{"formula": "pristine Mo(110)", "case": "MoO2Br2 adsorbed on a full inhibitor layer of acetylacetone (enol) (bound by Hacac → C5H7O2* + ½ H2; 3.3 per nm²), 1.54 nm² cell", "xc": "r²SCAN+rVV10", "remark": "it binds more strongly between the inhibitors; the adsorbed precursor is ionized, so this holds only at about one per cell", "minimum O(molecule)–H(inhibitor) distance [Å]": 2.40, "z(Mo, precursor) − z(top heavy atom, undisturbed layer) [Å]": 2.1, "net QTAIM (Bader) charge of the adsorbed species [e]": -0.53}
{"formula": "cleavage of the Si–Ge bond by HCl in water for the SiH₂(GeH₃)-GeH₃ cluster model of SiGe", "case": "3 further explicit waters, etchant at 1 mol/L, its parts already together, direct path with no adduct", "xc": "ωB97M-V/SMD//B3LYP-D4", "remark": "this method missed its lab check; in ωB97M-V/SMD it lies below a neighboring minimum, so is no barrier from that side", "ΔG of TS2 vs. separated reactants (H transfer, 25 °C) [kJ mol⁻¹]": 105.7}
{"formula": "isomerization of the cyclic adsorbate cyclo[C(CC)CCC(CH₃)(O)CHCH]* to ring-opened CH₃C(O)CHCHC(CC)CC* on Ru(101̄1)", "xc": "optB88-vdW//rev-vdW-DF2", "remark": "the same calculation in rev-vdW-DF2 missed its lab check", "transition-state energy relative to the adsorbed reactant [eV]": 0.84}
{"formula": "β-Si₃N₄(0001) with 6.0 × 10¹⁴ NH₂/cm² and 6.0 × 10¹⁴ NH/cm²", "case": "etch step (*N)2ZrF2 + H2O(g) → (*N)ZrF2(OH) + *NH (H2O breaking the Zr-N back bond; once the site has reacted with 1 HF; Zr in place of the reacting Si atom; the site also has a dative bond to *NH; the site also has a dative bond to *NH2), 1.50 nm² cell", "xc": "transition-state theory on HSE06-D3(BJ)//r²SCAN+rVV10", "remark": "r2SCAN+rVV10 missed its lab check on barriers", "log base 10 of the number of barrier crossings per second per open site from the gas at 25 °C and 1 Torr": -11.0, "log base 10 of the number of barrier crossings per second per open site from the gas at 250 °C and 1 Torr": -5.7, "log base 10 of the number of barrier crossings per second per open site from the gas at 600 °C and 1 Torr": -2.7, "common logarithm of the rate coefficient in s⁻¹ for crossing the barrier from the adsorbed state at 25 °C": -9.9, "common logarithm of the rate coefficient in s⁻¹ for crossing the barrier from the adsorbed state at 250 °C": -0.7, "common logarithm of the rate coefficient in s⁻¹ for crossing the barrier from the adsorbed state at 600 °C": 4.2}
{"formula": "gas-phase dissociative ionization e⁻ + In(CH2tBu)Cl2 → In(CH2tBu)Cl⁺ + Cl + 2 e⁻", "xc": "PBE0-D3(BJ)//ωB97X-D3(BJ)", "remark": "not checked against measurements", "thermodynamic threshold (T = 0 K) [eV]": 10.41}
{"formula": "amorphous MoO3 with 4.1 OH per nm² (a model of molybdenum's native oxide)", "case": "reaction MoO2(acac)2 → MoO2(acac)* + acac* (with further changes of bonds; MoO2(acac)2 = bis(acetylacetonato)dioxomolybdenum), 1.46 nm² cell", "xc": "r²SCAN+rVV10", "remark": "not checked against measurements; one patch of a glass that a learned potential made", "final-state energy with products adsorbed, relative to reactants at infinite separation [eV]": -1.38}
{"formula": "gas-phase reaction GaCl2(OtBu) → GaCl2 + OtBu", "xc": "PBE0-D3(BJ)", "remark": "not checked against measurements", "bond dissociation energy at 298 K (as an enthalpy) [kJ mol⁻¹]": 345.4, "entropy of reaction at 298 K and 1 bar [J/(mol K)]": 186}
{"formula": "gaseous SiCp", "case": "name: (cyclopentadienyl)silicon", "xc": "PBE0-D3(BJ)//ωB97X-D3(BJ)", "remark": "not checked against measurements; a ground state's spin is unsure", "adiabatic electron affinity including structural rearrangement of the anion [eV]": 0.60, "anion vertical detachment energy (after anion rearrangement) [eV]": 1.39}
{"formula": "gas-phase reaction AlHMe2 + H2O → AlHMe(OH) + CH4", "xc": "PBE0-D3(BJ)", "magnitude of the imaginary frequency at the transition state [cm-1]": 1215, "O-H distance of the breaking bond at the TS [Å]": 1.185, "Al-C distance of the breaking bond at the TS [Å]": 2.127, "C···H separation in the TS structure for the nascent bond [Å]": 1.485, "Al···O separation in the TS structure for the nascent bond [Å]": 1.888}
{"formula": "W(110)/a-Al₂O₃/W(110) stack", "case": "interface 1", "xc": "LAK", "remark": "one small model of the interface; the same calculation in HSE06 failed its lab check", "electron barrier height ΦB,n at the electrode/oxide interface [eV]": 1.20}
{"formula": "ruthenium cluster (6 atoms) on SiO₂ (α-cristobalite, (101) surface, 4.9 NH₂ per nm²)", "case": "lowest form found, unreacted with the surface", "xc": "r²SCAN+rVV10", "remark": "this method missed its lab check; may include a change of the surface itself; an atom lies within the surface; includes the cost of raising sunken adatoms to the surface; the surface is metastable, as it has a lower form", "island binding energy per atom with respect to well-separated adatoms (> 0 if bound) [eV]": 1.92, "dissociation energy for loss of one atom as an isolated adatom [eV]": 3.11}
{"formula": "amorphous In-Ga-Zn oxide (In:Ga:Zn = 5:1:3)", "case": "O atom (bonded to 3 In and 1 Zn; 3.08 Å from the defect) at an O vacancy holding two H (charge 0; as two H on metals; the missing O was bonded to 3 In and 1 Zn; nearest metals In at 1.9 Å, In at 2.5 Å, In at 2.5 Å, Zn at 2.6 Å and In at 3.6 Å)", "xc": "HSE06 on r²SCAN geometries", "remark": "such values missed their lab check; a learned potential made the glass", "C_Q(¹⁷O) [MHz]": -3.37}
{"formula": "CuZr₅Sb₃", "sg": "P6₃/mcm", "case": "r2SCAN structure", "xc": "LAK", "average carrier speed at the Fermi level [×10⁵ m/s]": 4.12}
{"formula": "gas-phase reaction HfCp2Cl2 + SiH3OH → Hf(OSiH3)Cp2Cl + HCl", "case": "second reactant: a molecular model of a lone silanol, in its smallest model; surface modeled: silica", "xc": "r²SCAN-D4//ωB97X-D3(BJ)", "remark": "not checked against measurements", "ΔH of reaction at 298 K [kJ mol⁻¹]": 11.1}
{"formula": "NiSi", "sg": "Pnma", "case": "silicon-site chlorine", "xc": "DFT (PBEsol)", "remark": "not checked against measurements", "E_f − E_f,min for Cl sites, Ni-rich limit bounded by zero native defect formation energy [eV]": 0.00, "E_f − E_f,min for Cl sites, Si-rich limit bounded by zero native defect formation energy [eV]": 0.50, "E_f − E_f,min for Cl sites at mid-range chemical potentials [eV]": 0.00}
{"formula": "wurtzite AlN alloyed with Zn at 8.33% of the metal sites and O at 8.33% of the non-metal sites", "case": "stress-free, one quasi-random Al44Zn4N44O4 cell, uniform polarization reversal through the layered hexagonal structure", "xc": "HSE06 on r²SCAN+rVV10 geometries", "calculated bandgap (at the transition state) [eV]": 4.30}